crystal	space group	system	theory	remark	result
α-aluminum oxide	-	C_O	r²SCAN with HSE06 band edges	a further charge may be stable	max. stable charge state q 4 e; lower end of the stable charge-state range -2 e
gas-phase reaction Pt(PMe3)2 → Pt(PMe3) + PMe3	-	-	ωB97M(2)//PBE0-D3(BJ)	not checked against measurements	BDE at 298 K 224.5 kJ mol⁻¹
gas-phase dissociation CH2OMe⁺ → OCH3⁺ (rearranged) + CH2	-	parent molecule: methoxymethyl radical	ωB97M-V//ωB97X-D3(BJ)	not checked against measurements	dissociation energy at 0 K 4.39 eV
the reaction MoCp(CO)2(NO)(g) + 3 O2(g) → Mo(s) + 3 CO2(g) + HCN(g) + 3 CO(g) + 2 H2(g)	-	-	RPBE//rev-vdW-DF2	this method missed its lab check, putting depositions too far uphill	ΔEel for the reaction -9.24 eV; reaction free energy at 200 °C with each gas at 1 bar -13.02 eV; reaction free energy at 300 °C with each gas at 1 bar -13.70 eV; reaction free energy at 400 °C with each gas at 1 bar -14.38 eV
F on O's site in amorphous InGaZnO4	-	at an O site originally bonded to Ga at 1.89 Å, Zn at 2.02 Å, In at 2.18 Å, Fermi level at the conduction band minimum, against ½F2 and ½O2	HSE06 (relaxed in HSE06)	a learned potential made the glass; not checked against measurements; one site in one model	formation energy of the defect in the +1 charge state -0.93 eV; formation energy of the defect in the -1 charge state 1.58 eV
amorphous SiO2 with 4.1 OH per 100 Å² of surface	-	reaction [C4H11O2Si]* + Mo(CO)6 → [C4H11O2Si]Mo(CO)5* + CO at a full inhibitor layer of butyltrihydroxysilane (bound by Si(nBu)(OH)3 + H* → SiC4H11O2* + H2O; 2.8 per nm²), 1.45 nm² supercell	r²SCAN+rVV10	not checked against measurements; one patch of a glass that a learned potential made; the separated products may be too high; the slab has a lower form	reaction energy to the fully separated products, referenced to the separated reactants 0.41 eV
gaseous GeH3	-	name: germyl radical	ωB97M-V//ωB97X-D3(BJ)	-	energy change of the cation on relaxation from the neutral geometry -0.79 eV; change in anion energy upon geometry optimization from the neutral structure -0.56 eV
the gas-phase reaction BFCl2 → BFCl + Cl	-	-	ωB97M(2)//PBE0-D3(BJ)	not checked against measurements	BDE at 298 K 505.3 kJ mol⁻¹
O-covered Rh(100) at a coverage of 20.9 O atoms/nm², starting from the clean surface	-	reaction H2O(g) → O(surface) + H2(g), 1.15 nm² surface cell	rev-vdW-DF2//r²SCAN+rVV10	r2SCAN+rVV10 missed its lab check; a rebuilt layer, which a real surface needn't reach; its electronic state is in doubt; r2SCAN+rVV10's magnetism here may be an artefact; this coverage is unstable against its neighbours, or a lower structure was missed	cumulative average reaction energy up to this coverage, starting from zero 1.00 eV
second intermediate in the aqueous cleavage of the Ge-O bond of Ge(OH)F2-OGe(OH)3 (a cluster model of GeO2) by HF with H3O⁺	-	3 further explicit waters, etchant at 1 mol/L, its parts already together, associative path; at this point: adduct	B3LYP-D4/C-PCM	-	d(Ge–O) for the bond to the leaving group 1.897 angstrom
an O vacancy near the interface of amorphous SiO2 on amorphous InGaZnO4 (model 2)	-	5.4 Å into the amorphous SiO2 from interface 1, total charge 0, reaction: Si-Si + HF → Si-F + H-Si	HSE06	one path at one site in one model; not checked against measurements	Ea,fwd 2.10 eV; reverse barrier 2.82 eV; reaction energy -0.73 eV
the aqueous cleavage of the Si-O bond of Si-OH at a corner of the cube Si8O12, whose other corners bear H (a cluster model of SiO2) by HF	-	3 further explicit waters, etchant at 1 mol/L, associative path	PBE0-D3(BJ)/SMD//B3LYP-D4	this method missed its lab check	free energy of the pre-reaction complex with respect to the isolated reactants at 25 °C 18.4 kJ mol⁻¹; relative Gibbs energy of the intermediate adduct (25 °C, separated reactants taken as zero) 20.8 kJ mol⁻¹; Gibbs energy at 25 °C of the second transition state, where the silicon–oxygen bond breaks, referenced to infinitely separated reactants 53.0 kJ mol⁻¹; G_rel of the product complex (25 °C, reference: infinitely separated reactants) 20.1 kJ mol⁻¹
Ti	P63/mmc	Mn migration by the interstitial mechanism	PBEsol on r²SCAN geometries	the same calculation in r2SCAN missed its lab check	highest transition-state energy, with the substitutional dopant as the zero of energy 0.87 eV
gaseous BiCl⁻	-	anion of: bismuth monochloride	ωB97M-V//ωB97X-D3(BJ)	-	2S+1 (ground state) 2
NO/a-HfO2 with 6.7 surface OH groups per nm²	-	molecularly adsorbed at 0.84 per nm²	r²SCAN+rVV10	one small patch, and a learned potential made the glass	surface distortion energy 0.03 eV; energy cost of distorting the adsorbate from its free geometry to its adsorbed geometry 0.00 eV; interaction energy of the strained adsorbate and surface in the distortion/interaction analysis -0.48 eV; change in nonlocal dispersion energy on adsorption -0.18 eV; ΔZPVE upon adsorption 0.04 eV; largest harmonic wavenumber of the adsorbed species 1924 1/cm
Si–N bond cleavage in Si(NHSiH3)2(OH)-NHSiH3 (a silicon nitride cluster model) by OH⁻ with N(CH3)4⁺ in aqueous solution	-	1 M pre-complexed etchant, +3 explicit H2O, associative route	ωB97M-V/C-PCM//B3LYP-D4	this method missed its lab check; ωB97M-V's Si-N barriers are far below those from measured etch rates	free energy of activation ΔG_act (25 °C, max. rise from reactants or any prior minimum) 63.3 kJ mol⁻¹; log10 of the per-bond transition state theory rate in s⁻¹ at 25 °C with 1 M preformed etchant complex 1.7
orthorhombic NbRh	Pmma	r2SCAN-optimized geometry with lattice parameters b < c < a	LAK	-	areal ballistic conductance for transport normal to the (111) plane 1.02 ×10¹⁵ S/m²
hydrogen-terminated silicon (110) with one Si-H bond per top-layer atom	-	etch step (*Si)(*SiH)SiCl2 + HCl(g) → (*Si)SiCl3 + *SiH2 (HCl breaking the Si-Si chain bond; once the site has reacted with 1 HCl), 1.25 nm² surface cell	transition-state theory on HSE06-D3(BJ)//r²SCAN+rVV10 with a ωB97M-V cluster correction	r2SCAN+rVV10 missed its lab check on barriers	log10(r/s⁻¹) for barrier crossing per vacant site from the gas at 1 Torr and 25 °C -25.7; log10(r/s⁻¹) for barrier crossing per vacant site from the gas at 1 Torr and 250 °C -13.6; log10(r/s⁻¹) for barrier crossing per vacant site from the gas at 1 Torr and 600 °C -7.0; log10 of the rate constant in s⁻¹ for reaction from the adsorbed state at 25 °C -19.3; log10 of the rate constant in s⁻¹ for reaction from the adsorbed state at 250 °C -6.1
antipolar o-ZrO2 (201) film (Pbca, freestanding, 5 cation layers thick)	-	indices based on a 10.1 × 5.3 × 5.1 Å unit cell, bare surfaces	one-shot HSE06 on r²SCAN+rVV10 orbitals and geometries	not checked against measurements	bulk energy of the parent phase with respect to monoclinic P21/c bulk 54.5 meV per cation
wurtzite zinc oxide	P63mc	Ge_Zn, q = +2, n_def = 1 × 10²⁰ cm⁻³, no scattering by free carriers	HSE06 (partly with r²SCAN force constants) + T-matrix and Boltzmann transport	the same calculation in r2SCAN missed its lab check on dopants that give free carriers; the defect's scattering is probably a little low	defect contribution to the mean phonon scattering rate at 1.5 THz 0.99 ns⁻¹; defect contribution to the mean phonon scattering rate at 2 THz 3.4 ns⁻¹; defect contribution to the mean phonon scattering rate at 3 THz 44 ns⁻¹; defect contribution to the mean phonon scattering rate at 4 THz 58 ns⁻¹
layered hexagonal (held flat) GaN with Sc on 25% of the cation sites	-	clamped to the wurtzite phase's (0001) plane at +3% biaxial strain, one quasi-random Ga36Sc12N48 cell	r²SCAN+rVV10	-	mean net Bader charge of Ga 1.69 e; mean net Bader charge of Sc 1.89 e; mean net Bader charge of N -1.74 e
zinc-blende aluminum arsenide	F-43m	V_As–H_i, lowest-energy configuration for each charge state	HSE06	not checked against measurements	relaxation volume for q = -1, EF at the VBM -18.1 Å^3; relaxation volume ΔV_rel of the -1 charge state, Fermi energy at the conduction band edge -14.8 Å^3; (dE_f/dε_∥)_min over orientations, (001) biaxial strain, tension positive, q = -1, EF = E_VBM 89 meV/%; (dE_f/dε_∥)_max over orientations, (001) biaxial strain, tension positive, q = -1, EF = E_VBM 90 meV/%; strain sensitivity of the defect formation energy under [110] uniaxial tensile stress, signed minimum over orientations (q = -1, Fermi level at VBM) -29 meV/%; max. dE_f/dε over orientations (uniaxial stress ∥ [110], tensile ε > 0, q = -1, EF = E_VBM) 117 meV/%
the aqueous reaction SiF(NH2)3 + H3PO4 → NH3 + SiF(NH2)2(OP(O)(OH)2)	-	undissociated molecules at 1 mol/L in pure water, no explicit solvent	r²SCAN-D4/SMD//B3LYP-D4	checked against only a few measurements	ΔG_rxn at 25 °C -55.9 kJ mol⁻¹
interstitial H near the interface of nitrided SiO2 on 4H-SiC(11-20)	-	6.8 Å into the 4H-SiC from interface 2, bonded to 1 C at charge +1, bonded to 4 Si at charge -1, Fermi level at the VBM of 4H-SiC, against H2 molecules	HISS	one site in one model; not checked against measurements	formation energy, charge state +1 0.39 eV; formation energy, charge state 0 3.16 eV; formation energy, charge state -1 4.68 eV